Formula; Symmetry; Case; Theory; Ionization potential (IP) [eV]
GaSF; Pnnm, No. 58; isolated sheet, layer count 4; HSE06+D3; 9.41